DFT results

DFT (PBEsol) predicts that CsCdInBr2Cl4 (space group C2) (on the lattice of CsZnInBr2Cl4) has a static relative permittivity of 7.

DFT (PBEsol) gives ZnBiO2I (space group I4mm) a cell volume per atom of 19 Å³ per atom.

DFT-LDA predicts that TiP2S6 (space group R3) has a ΔH_f of -0.7 eV atom⁻¹.

r2SCAN+D3(BJ) predicts that La2CuZn (space group R3m) has a Debye temperature derived from elastic moduli of 210.1 K.

DFT-LDA gives ordered In0.125Ga0.625Al0.25Sb (space group R3m) (remark: doubtful: it includes the strain energy of another functional's geometry) a ΔH_f of -0.1 eV atom⁻¹.

HSEsol gives B2 MnRh (+2.4% biaxial strain in the (110) plane) a calculated VBM–CBM gap of 0.0 eV.

r2SCAN meta-GGA gives Sn3Se2Te (space group P2_1/m) (remark: doubtful) a mean distance to the closest neighbouring atom of 2.976 Å and a length of lattice vector c of 10.76 Å.

r2SCAN+D3(BJ) predicts that SnVS4 (space group P2/m) (remark: without LO-TO splitting) has an ω_max(Γ) of 334 cm-1.

SevenNet-l3i5+D3(BJ) (machine-learned potential) predicts that AuTaO3 (space group R-3c) (on the lattice of AgTaO3) (remark: without LO-TO splitting) has an ω_max(Γ) of 843 cm-1.

sX-LDA gives BaCu3O4 (space group Cmmm) (+3% uniaxial strain along [001]) (remark: doubtful) a calculated VBM–CBM gap of 2.9 eV.

r2SCAN meta-GGA gives CaYPd4Mg2 (space group P-6m2) a resistivity ρ at 300 K of 12 uOhm cm.

r2SCAN meta-GGA predicts that CdMg4O5 (space group I-4m2) (remark: without LO-TO splitting) has an ω_max(Γ) of 659 cm-1.

SCAN+rVV10 predicts that Ba3Be3As2PH3 (space group R3) has a directional harmonic mean hole mass ⟨1/m_h*⟩⁻¹ of 1.077 m₀ and an alloy formation enthalpy from the P3m1 parent compounds BaBePH and BaBeAsH of -0.226 meV per atom.

PET-MAD-S 1.6+D3(BJ) (machine-learned potential) gives ordered Hg0.25Zn0.75S0.75Te0.25 (space group R3m) (-0.8% uniaxial strain along [1-100]) (remark: without LO-TO splitting) an ω_max(Γ) of 328 cm-1.

HSE06 hybrid DFT gives Fe2Zn2OTe3 (space group C222) (remark: doubtful: it relaxed to a cell whose proportions differ from the given one's by over 8%) a cell volume per atom of 24 Å³ per atom.

PET-OMAD-S (machine-learned potential) predicts that Au2Al3 (space group P-3m1) has a ΔH_f of -0.3 eV atom⁻¹.

LAK gives CaLuS2 (space group P4/mmm) a ΔH_f of -2.2 eV atom⁻¹.

HSE06 hybrid DFT gives Hf2GaO (space group R3m) a density of states N(E) averaged over approximately E_F ± 0.2 eV of 0.406 states/eV per atom and a mean Fermi speed of 4.086 10⁵ m/s.

DFT-LDA gives Na2BeGeSe4 (space group I-4) a cell volume per atom of 23 Å³ per atom.

PET-OMat-S (machine-learned potential) predicts that Zn2AgB (space group R3m) has a ΔH_f of 0.5 eV atom⁻¹.

HSE06 hybrid DFT predicts that PbZn2Te3 (space group Imm2) (on the lattice of HgZn2Te3) has a calculated VBM–CBM gap of 1.2 eV.

OFR2 predicts that ScAuAg (space group I4mm) (+1% uniaxial strain along [110]) has a cell volume per atom of 18 Å³ per atom.

r2SCAN meta-GGA predicts that ordered Hf0.5Zr0.5Mn2 (space group F-43m) (remark: doubtful) has a ΔH_f of 0.0 eV atom⁻¹.

MS1 gives BaSnN2 (space group P4/nmm) a calculated VBM–CBM gap of 0.4 eV.